First-principles data

Formula  Space group  Theory  E$_f$ [eV per atom]
MgZrMn4  F-43m  r2SCAN  -0.02
monoclinic KAg$_3$Po$_2$  C2/m, monoclinic  r2SCAN+rVV10  -0.31
orthorhombic MgAg$_5$Zn$_6$  Immm, orthorhombic  r2SCAN  -0.04
orthorhombic KRhF$_5$  Imma, orthorhombic  r2SCAN  -2.18
La3PtAg2  Cmmm  r2SCAN  -0.57
orthorhombic VPd$_2$Au  Pmmm, orthorhombic  r2SCAN  -0.25
monoclinic Mo$_2$Co$_3$Rh$_3$  Pm, monoclinic  r2SCAN  -0.08
tetragonal Ba$_2$BiCoO$_6$  I4/mmm, tetragonal  r2SCAN+U  -2.00
monoclinic Ba$_8$AsN$_2$  C2/m, monoclinic  r2SCAN+rVV10  -0.58
monoclinic C$_4$H$_{20}$I$_8$N$_2$O$_4$Sb$_2$  P2$_1$/c, monoclinic  r2SCAN+rVV10  -0.53
Zr2Ni2In  P42/mnm  r2SCAN  -0.55
tetragonal Mn$_3$Pd$_4$Sn  I4/mmm, tetragonal  r2SCAN  -0.50
Rb2TaBr4Cl2  C2/m  r2SCAN+rVV10  -1.66
monoclinic Pd$_2$AuGa$_4$  C2/m, monoclinic  r2SCAN  -0.40
monoclinic Ag$_5$BiS$_5$  C2/m, monoclinic  r2SCAN  -0.10
monoclinic PbZrGeO$_5$  C2/c, monoclinic  r2SCAN  -2.41